First-principles data

GaAs (F-43m) with Se on 6.25% of the As sites (1.4×10²¹ cm⁻³) (periodic array of neutral dopants, at the undoped r2SCAN lattice, no spin-orbit coupling) was studied in DFT-r2SCAN (remark: the same calculation in HSE06 missed its lab check; the sampled k-points may miss some valleys), where its rise of the absorption edge (undoped host with as many electrons in jellium) equals 0.943 eV, its optical effective mass (undoped host with as many electrons in jellium) equals 0.233 m_e and its unscreened plasma energy (undoped host with as many electrons in jellium) equals 2.85 eV.

A surface Si atom (bonded to 4 O, and to O of the adsorbate; 1.5 Å below the adsorbate-free surface's top heavy atom) beside intact adsorbed MeSO3H on surface of dried amorphous SiO2, with exposed Si atoms under strain and 1.4 free OH per square nanometre (adsorbed at an areal density of 0.69/nm²) was studied in HSE06 ΔSCF on r²SCAN+rVV10 geometries (remark: its lab check passed, but had no case like this; one small patch, and a learned potential made the glass; the surface is metastable, as it has a lower form; at best metastable, as a reacted form is lower), where its core-level Si 2p3/2 binding energy (from the vacuum level of the adsorbate-free surface, calibrated to one measured line) equals 109.60 eV and its core-level Si 2p3/2 binding-energy shift (relative to the substrate's own line) equals 0.75 eV.

A Nb atom (bonded to 4 N) of gaseous (tert-butylimido)tris(diethylamido)niobium (Nb(NtBu)(NEt2)3) (in the isolated-molecule limit) was studied in r²SCAN ΔSCF on r²SCAN+rVV10 geometries (remark: its lab check passed, but lacked some of these elements; its calibration, in a metal, may not carry over; less sure for a transition metal in a compound), where its core-level Nb 3d5/2 binding energy (from the vacuum level, calibrated to one measured line) equals 209.71 eV.

PbNbS2 (#194) (r2SCAN lattice parameters and atomic positions) was studied in r²SCAN + spin-orbit coupling, where its mean Fermi velocity equals 7.91 ×10⁵ m/s.

Within HSE06//r²SCAN+rVV10, the (10-10) face of wurtzite-phase ZnO, initially adsorbate-free, following hydrogen uptake of 6.0 atoms/nm² (lateral cell area of 1.34 nm²) is found to have a highest occupied level of the slab's upper half (relative to vacuum) of -3.95 eV and a lowest unoccupied level of the slab's upper half (relative to vacuum) of -3.74 eV.

Within DFT-HSE06, Zr on Ge's site in diamond-cubic Ge (Fd-3m) (neutral, Zr relaxed off the site) (remark: from a small supercell, whose images affect the defect strongly) is found to have an on-site force constant of Zr (softest direction) of 4.8 eV/Å², an on-site force constant of Zr (intermediate direction) of 15.8 eV/Å² and an on-site force constant of Zr (stiffest direction) of 15.8 eV/Å².

Within ωB97M-V//ωB97X-D3(BJ), the gas-phase dissociation ReO2Me⁺ → ReO2 + CH3⁺ (remark: not checked against measurements) is found to have a dissociation energy at 0 K of 4.14 eV.

Si-Ge bond breaking by H2O, with assistance from HF, in the water-solvated Si(GeH3)(OH)2-GeH3 cluster model of SiGe (extra explicit H2O: 3, etchant: 1 mol/L, pathway: direct, no adduct) was studied in ωB97M-V/SMD//B3LYP-D4 (remark: this method missed its lab check; ωB97M-V's barriers for Ge and SiGe are far above those from measured etch rates), where its Gibbs energy barrier at 25 °C (largest rise from the reactants or any minimum reached first) equals 85.8 kJ/mol, its log10 of the Eyring rate per bond in s⁻¹ (25 °C, 1 mol/L of etchant) equals -2.2 and its log10 of the second-order Eyring rate constant per bond in L mol⁻¹ s⁻¹ (25 °C, dilute limit) equals -2.2.

Within rev-vdW-DF2, Si(CH3)2(OCH(CH2N(CH3)2)(CH3)) adsorbed on Cu(111) is found to have a shortest bond from adsorbate N to surface Cu of 2.33 Å, a shortest bond from adsorbate O to surface Cu of 2.16 Å, a shortest bond from adsorbate Si to surface Cu of 2.34 Å, a C-C bond length within the adsorbate of 1.53 Å, a longest C-N bond length within the adsorbate of 1.48 Å and a C-O bond length within the adsorbate of 1.44 Å.

Within ωB97M-V//ωB97X-D3(BJ), the gas-phase dissociation WO2H(OiPr)⁻ → WO2H + OiPr⁻ (remark: not checked against measurements) is found to have a dissociation energy at 0 K of 4.64 eV.

Within r²SCAN+rVV10, tetragonal P42/nmc HfO2 (epitaxially strained to the (001) plane of the polar phase at 0% biaxial strain, in its own lowest-energy orientation) is found to have a volume per cation site of 33.12 Å³ and a mean in-plane stress (positive if tensile) of 0.5 GPa.

Within ωB97M-V/SMD//B3LYP-D4, the aqueous cleavage of the Si-N bond of SiF3-N(SiH3)2 (a cluster model of silicon nitride) by HO2⁻ (keeping its O-O bond) (explicit solvation by 3 further H2O, 1 mol dm⁻³ etchant, by an associative mechanism) (remark: this method missed its lab check) is found to have an electronic energy of the reactant complex relative to the separated reactants of -29.8 kJ/mol, an electronic energy of the first intermediate relative to the separated reactants (adduct) of -135.6 kJ/mol, an electronic energy of the second transition state relative to the separated reactants (Si-O forms) of -104.2 kJ/mol, an electronic energy of the second intermediate relative to the separated reactants (adduct) of -115.5 kJ/mol, an electronic energy of the third transition state relative to the separated reactants (4 H transfers) of -70.8 kJ/mol and an electronic energy of the third intermediate relative to the separated reactants (adduct) of -129.5 kJ/mol.

Within CCSD(T)//ωB97X-D3(BJ), the gas-phase dissociative electron attachment e⁻ + FeBr2(CO) → FeBr(CO)⁻ + Br (remark: not checked against measurements) is found to have a thermochemical threshold energy at 0 K of 1.30 eV.

the gas-phase dissociative electron attachment e⁻ + SiClI → SiI + Cl⁻ was studied in r²SCAN-D4//ωB97X-D3(BJ) (remark: not checked against measurements), where its thermochemical threshold energy at 0 K equals 0.71 eV.

platinum incorporated at one Si lattice site 5.1 Å beneath the PtSi(011) surface (Si-terminated) (shortest axis b, longest axis c) was studied in rev-vdW-DF2 (remark: this method missed its lab check on pure metals), where its substitution energy (Pt taken from solid Pt, Si returned to solid Si) equals 1.16 eV.

Within PBEsol on HSE06 geometries, C substituting for O (CO) in m-ZrO2 (charge +3, spin 1/2, on the O site with 3 Zr at a mean 2.09 Å, about C1 symmetry, nucleus: Zr with 7 O at 2.09 to 2.23 Å, 2.92 Å from the atom with the most spin) (remark: the isotropic part lacks core polarization) is found to have an axial ⁹¹Zr hyperfine coupling b (A∥ = a + 2b) of -2.07 MHz.

Within DFT-r2SCAN, Rh (fcc) sigma-3 (112)[1-10] symmetric tilt grain boundary containing Cu (ground-state interstitial site, Γ = 1/0.71 atoms/nm²) (remark: this method missed its lab check) is found to have a segregation energy from a substitutional site in bulk Rh (negative if bound) of 1.61 eV.

Within rev-vdW-DF2, bilayer PtSe2 in antiparallel alignment as it slides from the AbC AcB to the AbC BaC configuration (at 1 GPa vertical pressure, sites listed from the bottom up, capitals for anions) (remark: not checked against measurements) is found to have a lattice constant (fixed at the lone layer's) of 3.713 Å, a change in the electrostatic potential step (vacuum above minus below) of -195.9 mV, a switchable 2D polarization (half the magnitude of the change in the vertical dipole per area) of 0.867 pC/m, a 2D elastic constant C11 of one layer of 71.7 N/m and a 2D elastic constant C12 of one layer of 19.9 N/m.

Within DFT-r2SCAN, an In atom (neighbours O at 2.05, 2.09, 2.11, 2.13 and 2.16 Å; nearest metal Zn at 3.07 Å; 2.3 Å from the defect) at an O vacancy (charge +2; the missing O was bonded to 3 In and 1 Ga; nearest metals In at 2.2 Å, In at 2.3 Å, Ga at 2.3 Å, In at 2.7 Å and In at 3.4 Å) in a-InGaZnO4 cooled at a rate of 270 × 10¹² K/s (remark: such values missed their lab check, which had only other elements; a learned potential made the glass; the structure isn't a minimum in HSE06) is found to have a quadrupole coupling C_Q of ¹¹⁵In of 289 MHz and a field-gradient asymmetry η of 0.27.

polar orthorhombic (Pca21) ZrO2 with Sr on 3.12% of the cation sites and compensating vacancies on 1.56% of the O sites ((111) film at -2% biaxial strain, one quasi-random Zr31SrO63 cell) was studied in DFT-PBEsol (remark: not checked against measurements), where its lattice constant a equals 5.222 Å, its lattice constant b equals 5.021 Å and its lattice constant c equals 5.062 Å.

Ge-H bond oxidation by H2O2 in water (SiGe cluster model Ge(SiH3)3-H) (oxidation by a one-step mechanism, 1 mol dm⁻³ etchant, 3 explicit water molecules added) was studied in PBE0-D3(BJ)/SMD//B3LYP-D4 (remark: this method missed its lab check; B3LYP-D4 and ωB97M-V disagree, so the saddle may be misplaced; ωB97M-V's barriers for Ge and SiGe are far above those from measured etch rates), where its Gibbs energy barrier at 25 °C (largest rise from the reactants or any minimum reached first) equals 125.0 kJ/mol and its log10 of the Eyring rate per bond in s⁻¹ (25 °C, 1 mol/L of etchant) equals -9.1.

An O atom (bonded to 3 In and 1 Zn; 2.61 Å from the defect) at interstitial H (charge -1; as H on metal; nearest metals In at 1.7 Å, In at 2.2 Å, Zn at 2.3 Å, Zn at 3.4 Å and In at 3.5 Å) in amorphous 10:1:1 indium-gallium-zinc oxide was studied in HSE06 on r²SCAN geometries (remark: such values missed their lab check; a learned potential made the glass; usually not the lowest form at this charge; includes a lasting rearrangement of the glass), where its quadrupole coupling C_Q of ¹⁷O equals -1.53 MHz.

an isolated pair of neutral Ni and Hf atoms (lowest electronic state found, head-on collision, by centre-of-mass energy) was studied in scalar-relativistic PBE0 (remark: not checked against measurements; lacks spin-orbit coupling, which matters here), where its distance of closest approach (at 1 eV) equals 1.696 Å, its distance of closest approach (at 3 eV) equals 1.614 Å, its distance of closest approach (at 10 eV) equals 1.459 Å, its distance of closest approach (at 30 eV) equals 1.274 Å and its distance of closest approach (at 100 eV) equals 1.049 Å.

An N atom (bonded to 2 C and Sn; N-C 1.45 Å, N-Sn 2.04 Å) of intact adsorbed Sn(NMe2)4 on Si(100)-p(2×2) (clean, buckled dimers) (adsorbed at an areal density of 0.85/nm²) was studied in r²SCAN ΔSCF on r²SCAN+rVV10 geometries (remark: not checked against measurements; at best metastable, as a reacted form is lower), where its core-level N 1s binding-energy shift (relative to N bonded to 2 C and Sn in gaseous Sn(NMe2)4) equals -0.20 eV, its initial-state part of the N 1s shift (relative to N bonded to 2 C and Sn in gaseous Sn(NMe2)4) equals 1.04 eV and its final-state (screening) part of the N 1s shift (relative to N bonded to 2 C and Sn in gaseous Sn(NMe2)4) equals -1.24 eV.

Within ωB97M-V without VV10//ωB97X-D3(BJ), gaseous TiCl3(OtBu) (name: (tert-butoxo)trichlorotitanium) is found to have a dipole moment of 4.41 D.

Mo(110): NHNH* → 2 NH* was studied in RPBE//rev-vdW-DF2, where its activation barrier from the adsorbed reactant equals 0.23 eV and its energy of the transition state relative to the gas-phase reactant equals -2.53 eV.

The perfect screw dislocation in BAs (F-43m) (Burgers vector 1/2⟨110⟩, line along ⟨110⟩, core structure: glide set, reconstructed with a double period, dipole array with cores 17 Å apart) was studied in HSE06 on r²SCAN geometries (remark: this method missed its lab check), where its highest filled level above the bulk valence band (with a bulk gap of 1.84 eV) equals 0.13 eV and its lowest empty level above the bulk valence band (with a bulk gap of 1.84 eV) equals 1.27 eV.

W substituting for Ti (WTi) in RuTi (#221) was studied in RPBE on r²SCAN geometries (remark: not checked against measurements), where its solution energy (against bulk W and bulk Ti) equals 1.71 eV.

Within B2GP-PLYP-D3(BJ)//ωB97X-D3(BJ), the gas-phase dissociative ionization e⁻ + SbH2(SiMe3) → SbH(SiMe3) + H⁺ + 2 e⁻ (remark: not checked against measurements) is found to have a thermochemical threshold energy at 0 K of 16.27 eV.

an isolated neutral Si–Sn atom pair (lowest state identified, spin-unrestricted SCF) was studied in scalar-relativistic Hartree-Fock (remark: unlike r2SCAN's), where its net number of unpaired spins (1.8 Å apart) equals 2.

Within HSE06 (relaxed in HSE06), Cl on O's site in amorphous In-Ga oxide (In:Ga = 3:1) (at an O site originally bonded to In at 2.15 Å, In at 2.16 Å, In at 2.17 Å, In at 2.21 Å) (remark: a learned potential made the glass; not checked against measurements; one site in one model) is found to have a reaction energy of filling the O vacancy (negative if favourable) (from ½Cl2, charge 0 when empty and +1 when filled, Fermi level at the conduction band minimum) of -1.37 eV.

the aqueous conversion of [Hg(NH3)2(H2O)3]²⁺ (trigonal bipyramidal, singlet) to [Hg(NH3)2(H2O)]²⁺ (T-shaped, singlet) (mass-balanced with liquid-phase water) was studied in PBE0-D3(BJ)/SMD//B3LYP-D4 with no outer waters (remark: not checked against measurements), where its standard Gibbs energy change at 25 °C equals -9.5 kJ/mol.